Calculated properties

compound, space group, theory, result
Ti4Y2Ba6O17, "P6_3/mmc, no. 194", r2SCAN+SOC, spin splitting of the valence band 0.00 meV; valence-band linear Rashba/Dresselhaus spin-splitting coefficient 0.00 eV Å; conduction-band spin splitting 0.00 meV; k-linear conduction-band spin-splitting coefficient 0.00 eV Å
chlorobenzoic acid (C7H5O2Cl), "P-1, no. 2", r2SCAN+SOC, spin splitting of the valence band 0.00 meV; valence-band linear Rashba/Dresselhaus spin-splitting coefficient 0.00 eV Å; conduction-band spin splitting 0.00 meV; k-linear conduction-band spin-splitting coefficient 0.00 eV Å
C5H8O7P2S2, "C2/c, no. 15", r2SCAN+SOC, spin splitting of the valence band 0.00 meV; valence-band linear Rashba/Dresselhaus spin-splitting coefficient 0.00 eV Å; conduction-band spin splitting 0.00 meV; k-linear conduction-band spin-splitting coefficient 0.00 eV Å
Al3AsSe3, "Cm, no. 8", r2SCAN+SOC, spin splitting of the valence band 0.00 meV; conduction-band spin splitting 0.00 meV
aluminium monotelluride (AlTe), "P-3m1, no. 164", r2SCAN+SOC, spin splitting of the valence band 0.00 meV; valence-band linear Rashba/Dresselhaus spin-splitting coefficient 0.00 eV Å; conduction-band spin splitting 0.00 meV; k-linear conduction-band spin-splitting coefficient 0.00 eV Å
ZrPbSr2O6, "P2_1/c, no. 14", r2SCAN+SOC, spin splitting of the valence band 0.00 meV; valence-band linear Rashba/Dresselhaus spin-splitting coefficient 0.00 eV Å; conduction-band spin splitting 0.00 meV; k-linear conduction-band spin-splitting coefficient 0.00 eV Å
MoAs2O7, "P2_1/c, no. 14", r2SCAN+SOC, spin splitting of the valence band 0.00 meV; valence-band linear Rashba/Dresselhaus spin-splitting coefficient 0.00 eV Å; conduction-band spin splitting 0.00 meV; k-linear conduction-band spin-splitting coefficient 0.00 eV Å
BaZnOTe, P63mc, r2SCAN+SOC, spin splitting of the valence band 0.00 meV; conduction-band spin splitting 10 meV; k-linear conduction-band spin-splitting coefficient 0.42 eV Å
RbCsSb2O4, "C2, no. 5", r2SCAN+SOC, spin splitting of the valence band 0.00 meV; conduction-band spin splitting 11 meV
C26H24N6O4, "P-1, no. 2", r2SCAN+SOC, spin splitting of the valence band 0.00 meV; valence-band linear Rashba/Dresselhaus spin-splitting coefficient 0.00 eV Å; conduction-band spin splitting 0.00 meV; k-linear conduction-band spin-splitting coefficient 0.00 eV Å
Tl3Ge2Br2Cl5, "I4/mmm, no. 139", r2SCAN+SOC, spin splitting of the valence band 0.00 meV; valence-band linear Rashba/Dresselhaus spin-splitting coefficient 0.00 eV Å; conduction-band spin splitting 0.00 meV; k-linear conduction-band spin-splitting coefficient 0.00 eV Å
C24H22N4O6, "P-1, no. 2", r2SCAN+SOC, spin splitting of the valence band 0.00 meV; valence-band linear Rashba/Dresselhaus spin-splitting coefficient 0.00 eV Å; conduction-band spin splitting 0.00 meV; k-linear conduction-band spin-splitting coefficient 0.00 eV Å
Au2AgRbS2, "C2/m, no. 12", r2SCAN+SOC, spin splitting of the valence band 0.00 meV; valence-band linear Rashba/Dresselhaus spin-splitting coefficient 0.00 eV Å; conduction-band spin splitting 0.00 meV; k-linear conduction-band spin-splitting coefficient 0.00 eV Å
barium thiocyanate (Ba(SCN)2), "C2/c, no. 15", r2SCAN+SOC, spin splitting of the valence band 0.00 meV; valence-band linear Rashba/Dresselhaus spin-splitting coefficient 0.00 eV Å; conduction-band spin splitting 0.00 meV; k-linear conduction-band spin-splitting coefficient 0.00 eV Å
AuK3Cs2P2, "P6_3/mmc, no. 194", r2SCAN+SOC, spin splitting of the valence band 0.00 meV; valence-band linear Rashba/Dresselhaus spin-splitting coefficient 0.00 eV Å; conduction-band spin splitting 0.00 meV; k-linear conduction-band spin-splitting coefficient 0.00 eV Å
Ba3Sr2Si2N6, C2/c, r2SCAN+SOC, spin splitting of the valence band 0.00 meV; valence-band linear Rashba/Dresselhaus spin-splitting coefficient 0.00 eV Å; conduction-band spin splitting 0.00 meV; k-linear conduction-band spin-splitting coefficient 0.00 eV Å
Ba3TiTa4O15, Pc, r2SCAN+SOC, spin splitting of the valence band 0.00 meV; conduction-band spin splitting 18 meV; k-linear conduction-band spin-splitting coefficient 0.25 eV Å
PtRb2BrCl3, "Amm2, no. 38", r2SCAN+SOC, spin splitting of the valence band 0.00 meV; conduction-band spin splitting 0.00 meV
Mg2Al4Si5O18, P1, r2SCAN+SOC, spin splitting of the valence band 0.00 meV; conduction-band spin splitting 0.00 meV
BaSiF, "R-3m, no. 166", r2SCAN+SOC, spin splitting of the valence band 0.00 meV; valence-band linear Rashba/Dresselhaus spin-splitting coefficient 0.00 eV Å; conduction-band spin splitting 0.00 meV; k-linear conduction-band spin-splitting coefficient 0.00 eV Å
SnIn2SrBr6, "R3, no. 146", r2SCAN+SOC, spin splitting of the valence band 10 meV; valence-band linear Rashba/Dresselhaus spin-splitting coefficient 0.11 eV Å; conduction-band spin splitting 0.00 meV; k-linear conduction-band spin-splitting coefficient 0.08 eV Å
RbPt2O3, R-3m, r2SCAN+SOC, spin splitting of the valence band 0.00 meV; valence-band linear Rashba/Dresselhaus spin-splitting coefficient 0.00 eV Å; conduction-band spin splitting 0.00 meV; k-linear conduction-band spin-splitting coefficient 0.00 eV Å
KRbGeSeS2, "C2/m, no. 12", r2SCAN+SOC, spin splitting of the valence band 0.00 meV; valence-band linear Rashba/Dresselhaus spin-splitting coefficient 0.00 eV Å; conduction-band spin splitting 0.00 meV; k-linear conduction-band spin-splitting coefficient 0.00 eV Å
Ta2Lu2O7Cl2, "C2/m, no. 12", r2SCAN+SOC, spin splitting of the valence band 0.00 meV; valence-band linear Rashba/Dresselhaus spin-splitting coefficient 0.00 eV Å; conduction-band spin splitting 0.00 meV; k-linear conduction-band spin-splitting coefficient 0.00 eV Å
PaGaS4, "I4_1/amd, no. 141", r2SCAN+SOC, spin splitting of the valence band 0.00 meV; valence-band linear Rashba/Dresselhaus spin-splitting coefficient 0.00 eV Å; conduction-band spin splitting 0.00 meV; k-linear conduction-band spin-splitting coefficient 0.00 eV Å
Mg2PbRb3Cl9, "P-3m1, no. 164", r2SCAN+SOC, spin splitting of the valence band 0.00 meV; valence-band linear Rashba/Dresselhaus spin-splitting coefficient 0.00 eV Å; conduction-band spin splitting 0.00 meV; k-linear conduction-band spin-splitting coefficient 0.00 eV Å
RbCaGaF6, Imma, r2SCAN+SOC, spin splitting of the valence band 0.00 meV; valence-band linear Rashba/Dresselhaus spin-splitting coefficient 0.00 eV Å; conduction-band spin splitting 0.00 meV; k-linear conduction-band spin-splitting coefficient 0.00 eV Å
Sn2SiS4, "P2_1/c, no. 14", r2SCAN+SOC, spin splitting of the valence band 0.00 meV; valence-band linear Rashba/Dresselhaus spin-splitting coefficient 0.00 eV Å; conduction-band spin splitting 0.00 meV; k-linear conduction-band spin-splitting coefficient 0.00 eV Å
SrCd2Br6·8H2O, "P2_12_12, no. 18", r2SCAN+SOC, spin splitting of the valence band 0.00 meV; valence-band linear Rashba/Dresselhaus spin-splitting coefficient 0.05 eV Å; conduction-band spin splitting 0.00 meV
Cr2ZnHgO8, "P-3m1, no. 164", r2SCAN+SOC, spin splitting of the valence band 0.00 meV; valence-band linear Rashba/Dresselhaus spin-splitting coefficient 0.00 eV Å; conduction-band spin splitting 0.00 meV; k-linear conduction-band spin-splitting coefficient 0.00 eV Å
IrHgCsF6, "P312, no. 149", r2SCAN+SOC, spin splitting of the valence band 170 meV; conduction-band spin splitting 9 meV; k-linear conduction-band spin-splitting coefficient 0.19 eV Å
AgNb4O13As, "Cmcm, no. 63", r2SCAN+SOC, spin splitting of the valence band 0.00 meV; valence-band linear Rashba/Dresselhaus spin-splitting coefficient 0.00 eV Å; conduction-band spin splitting 0.00 meV; k-linear conduction-band spin-splitting coefficient 0.00 eV Å